Calculated properties

compound, functional, result
film of trigonal Ta2C(01-11) on cubic ZrRu(110), r2SCAN+rVV10, work of separation per unit area 3.85 J/m²; shortest interfacial contact distance 2.18 Å; contact potential difference Φ(Ta2C) − Φ(ZrRu) 0.253 eV
film of hexagonal Ho(0001) on hexagonal AlN(0001)A, r2SCAN+rVV10, shortest interfacial contact distance 2.24 Å; interface dipole barrier 0.300 eV